DFT results

compound; space group; case; functional; result
hexagonal Ti-Cr compound TiCr; P6₃/mmc; -; r2SCAN; D(E) averaged from about 0.4 eV below to about 0.4 eV above EF 1.277 states/eV per atom
orthorhombic tantalum niobium molybdenum silicide (TaNb₂Mo₂Si₁₀); Fmmm; (010) slab, 8.0 Å thin film; r2SCAN; WF 4.34 eV
rhombohedral barium calcium bismuth oxide (Ba₂CaBiO₆); R3̄; (112̄0) slab, 6.1 Å thin film; HISS; WF 6.66 eV
Mg2TeSe; P4/mmm; -; M06-SX; "photon energy at which the absorption coefficient reaches 10 μm⁻¹ 3.855 eV; R at 589 nm 21.13 %; n(589 nm) 2.701; imaginary part of the refractive index at 589 nm 0.008; n(193 nm) 2.398; imaginary part of the refractive index at 193 nm 2.055"
Nb3PtS8; P-3m1; -; r2SCAN+D3(BJ); "second-order elastic constant C33 41.98 GPa; second-order elastic constant C44 13.92 GPa; frequency of the highest optical mode at Γ in the computed cell 368.2 cm⁻¹; Poisson's ratio (Voigt–Reuss–Hill average) 0.267"
orthorhombic La-Zr-Cu compound LaZrCu(001) surface; Cmcm; 9.9 Å thin film; SOGGA; D(E) averaged from about 0.2 eV below to about 0.2 eV above EF 1.172 states/eV per atom
Fe3Al2Si3; P-1; Sb substituting for Si (6-fold site), 1 in 12; WC; calculated electronic gap between occupied and empty levels 0.000 eV
tetragonal cadmium zinc selenide (CdZn₂Se₃); I4̄m2; Ag-on-Cd substitution (Ag_Cd), sublattice concentration 1/5; LDA; "calculated width of the largest electronic gap close to EF 0.566 eV; calculated electronic gap between occupied and empty levels 0.000 eV"
hexagonal Y-Ru-Fe compound Y₂RuFe₃; P6₃/mmc; -; HSE06; total magnetic moment per atom 1.18 Bohr magnetons per atom
MgPbSSe; P-6m2; (11-20) surface, 10.0 Å film; HSE06; ionization energy 5.52 eV
rhombohedral HNiOCl(010) surface; R3m; 4.9 Å thin film; PBEsol+SOC; "maximum site-projected spin moment 1.511 Bohr magnetons; highest atom-resolved orbital moment mL in absolute value 0.174 Bohr magnetons"
CoPt4; -; (10-11) film, about 7 Å thick ({733} on the underlying cubic axes), with Pd for the outermost Pt; vdW-DF-cx; WF 5.21 eV
triclinic HFeO₂; P1; neutral O vacancy (V_O) (site 4 of 4), 32-atom supercell; rVV10; "total magnetic moment per cell 0.000 Bohr magnetons; maximum site-projected spin moment 3.556 Bohr magnetons"
rhombohedral LaZnSbS; R3̄m; Sc-on-La substitution (Sc_La), sublattice concentration 1/8; PBEsol; substitution energy 1.08 eV
NiBiAsO5; P-1; neutral Ni-on-As antisite, 32-atom cell; r2SCAN; "average outward movement of the atoms coordinating the defect site 0.114 Å; maximum host-atom displacement 0.242 Å"
tetragonal Pd-Cu-In compound Pd₉CuIn₂; P4/mmm; neutral antisite Cu on the In sublattice (Cu_In), 24-atom supercell; PBEsol; D(E) averaged from about 0.4 eV below to about 0.4 eV above EF 0.901 states/eV per atom